{"compound": "Tl2ZnF4(100) surface", "space_group": "I4/mmm", "system": "d_slab = 8.2 Å", "method": "HSE06", "surface energy per unit area [J/m²]": 0.18}
{"compound": "Ti5VGa6", "space_group": "Immm", "system": "(001) surface, 17.5 Å film", "method": "r²SCAN+D3(BJ)-ATM", "density of states within about 0.2 eV of the Fermi energy [states/eV per atom]": 0.641}
{"compound": "Mg2Pd", "space_group": "I4/mcm", "system": "(101) surface, 4.2 Å film", "method": "r²SCAN+SOC", "remark": "doubtful: it includes the strain energy of another functional's geometry", "surface energy per unit area [J/m²]": 1.03}
{"compound": "alpha-Co(0001) surface", "space_group": "P6_3/mmc", "system": "d_slab = 17.9 Å", "method": "LDA (VWN)", "magnetic moment per atom [μ_B/atom]": 1.57}
{"compound": "Ag3CuIn(100) surface", "space_group": "Pnma", "system": "d_slab = 13.9 Å", "method": "HSE06", "calculated band gap [eV]": 0.00}
{"compound": "Cs2HgF5", "space_group": "P4/mmm", "method": "HSE06", "density of states within about 0.4 eV of the Fermi energy [states/eV per atom]": 0.366}
{"compound": "ZrPd5In4(110) surface", "space_group": "P4/mmm", "system": "d_slab = 7.1 Å", "method": "r2SCAN", "work function φ [eV]": 4.38}
{"compound": "YScN2", "space_group": "Cmmm", "system": "P_N defect (site 4 of 4), 1-in-24 replacement", "method": "HISS", "calculated largest energy gap near the Fermi level [eV]": 1.275, "calculated E_gap (HOMO-LUMO) [eV]": 1.275}
{"compound": "V13Cr3", "space_group": "Amm2", "system": "v_V× defect (site 5 of 7), supercell size: 32 atoms, chemical potential limit: Cr-rich", "method": "HSE06", "remark": "doubtful: it includes the strain energy of another functional's geometry", "defect formation enthalpy ΔH_f [eV]": 3.28}
{"compound": "NiB4", "space_group": "R-3m", "method": "PBEsol", "density of states within about 0.4 eV of the Fermi energy [states/eV per atom]": 0.182}
{"compound": "Ti2Pd3Ag", "space_group": "P4/mmm", "system": "(110) surface, 8.0 Å film", "method": "EAM (force field)", "surface energy per unit area [J/m²]": 1.42}
{"compound": "Au7Zn2Ga2", "space_group": "Imm2", "method": "r²SCAN+SOC", "density of states within about 0.4 eV of the Fermi energy [states/eV per atom]": 0.272}
{"compound": "Cu4Ge2Te3Se3", "space_group": "P1", "method": "AM05", "remark": "doubtful: it includes the strain energy of another functional's geometry", "energy of mixing ΔE_mix (reference states: Cu2GeSe3 and Cu2GeTe3, both in space group Cmc21) [meV atom⁻¹]": 5.621}
{"compound": "YRhPdZn", "space_group": "F-43m", "method": "PBEsol", "mean atomic volume [Å^3/atom]": 16.5}
{"compound": "hexagonal Mg3BN3", "system": "Se_B defect, 12.5% Se doping", "method": "HSE06", "remark": "doubtful", "calculated largest energy gap near the Fermi level [eV]": 1.473}
{"compound": "TlMnCl3(001) surface", "space_group": "Pnma", "system": "d_slab = 21.7 Å", "method": "HSE12s", "E_vac − E_CBM [eV]": 3.33}
{"compound": "Sc3Ir2Cu", "space_group": "Cmmm", "method": "PBEsol", "density of states within about 0.4 eV of the Fermi energy [states/eV per atom]": 0.520}
{"compound": "BaLa2RuO6", "space_group": "R-3", "method": "HISS", "remark": "doubtful", "calculated largest energy gap near the Fermi level [eV]": 3.176}
{"compound": "MgZr3Pt2PdIn2", "space_group": "Amm2", "system": "(010) surface, 19.6 Å film", "method": "SevenNet-0 (machine-learned potential)", "surface energy per unit area [J/m²]": 1.24}
{"compound": "SnO", "space_group": "P212121", "system": "(010) surface, 5.4 Å film", "method": "r²SCAN+D3(BJ)-ATM", "surface energy per unit area [J/m²]": 0.43}
{"compound": "Mn2CoSn", "space_group": "F-43m", "system": "Ni substituting for Mn (next to 4 Co and 4 Mn), 1 in 16", "method": "PBEsol", "remark": "doubtful: the cells may be in different spin or electronic states, so their differences needn't come from the stated change", "a-axis lattice constant [Å]": 5.925, "average of the 8 shortest interatomic distances from the doping site [Å]": 2.606, "volume change per atom [%]": 0.393}
{"compound": "NaIn2BiI6", "space_group": "R3", "system": "Na_In× defect (site 1 of 2), 30-atom supercell, referenced to the pure elements", "method": "LDA", "remark": "doubtful: it includes the strain energy of another functional's geometry", "defect formation enthalpy ΔH_f [eV]": -1.55}
{"compound": "V8Pt", "space_group": "I4/mmm", "method": "MEAM (force field)", "second-order elastic constant C44 [GPa]": 65.77, "ν_H": 0.338, "longitudinal sound speed in the polycrystalline material [km/s]": 5.583, "polycrystalline transverse sound velocity [km/s]": 2.760, "θ_D from elastic constants [K]": 382.6}
{"compound": "Hf3S2SeTe3", "system": "Se_Te× defect in a sheet, 36-atom supercell, referenced to the pure elements", "method": "PBEsol", "defect formation enthalpy ΔH_f [eV]": -0.74}
{"compound": "W2SSe2Te", "space_group": "P3m1", "system": "V_Se× defect (site 1 of 2), 24-atom supercell", "method": "GW (G0W0@r²SCAN)", "calculated largest energy gap near the Fermi level [eV]": 0.906, "calculated E_gap (HOMO-LUMO) [eV]": 0.906}
{"compound": "LaAg4Al2", "system": "thin (100)-oriented layer, ~10 Å thick, indexed on the ordered crystal's axes, outermost Ag replaced by Au", "method": "PBEsol", "average distance from each atom to its closest neighbor [Å]": 2.763, "z_max − z_min of the atomic positions [Å]": 9.380, "shortest interatomic distance between a substituted site and the remainder of the film [Å]": 2.692}
{"compound": "CaZrO3", "system": "(010) film, about 10 Å thick (on the ordered crystal's own axes), with Mg for the outermost Ca", "method": "HSE06", "calculated band gap [eV]": 4.12}
{"compound": "LaRh2Si2N", "space_group": "I4/mmm", "system": "F substituting for N, 1 in 5", "method": "PBEsol", "density of states within about 0.4 eV of the Fermi energy [states/eV per atom]": 0.363}
{"compound": "SrCo2Ga2", "space_group": "I4/mmm", "system": "(100) surface, 4.1 Å film", "method": "r²SCAN+SOC", "magnetic moment per atom [μ_B/atom]": 0.65}
{"compound": "MgHfAs2(10-10) surface", "space_group": "R-3m", "system": "d_slab = 5.5 Å", "method": "HSE06", "remark": "doubtful: the k-mesh, or the interpolation on it, may be too coarse", "E_vac − E_CBM [eV]": 3.79}
{"compound": "Mg4PtSn", "space_group": "R-3m", "system": "In_Mg defect (10-fold site), 2.08% In doping", "method": "r2SCAN", "remark": "doubtful: the k-mesh, or the interpolation on it, may be too coarse", "density of states within about 0.4 eV of the Fermi energy [states/eV per atom]": 0.370}
{"compound": "Zr4CN3(10-10) surface", "space_group": "P-3m1", "system": "d_slab = 13.8 Å", "method": "HSE12", "calculated band gap [eV]": 0.00}